DFT results

We ran r2SCAN on HSE06 geometries on N on O's site next to N on O's site in monoclinic ZrO2 [P21/c] (charge -1, spin 1/2, on the O site with 4 Zr at a mean 2.21 Å and the O site with 4 Zr at a mean 2.21 Å, about Ci symmetry, nucleus: Zr with 6 O at 2.05 to 2.30 Å and 1 N at 2.18 Å, 2.18 Å from the atom with the most spin, mean of 2 alike) (remark: this charge is never the stable one; the isotropic part lacks core polarization; in a test radical the isotropic part was over 25% off the all-electron value) and found that its axial ⁹¹Zr hyperfine coupling b (A∥ = a + 2b) is -2.69 MHz.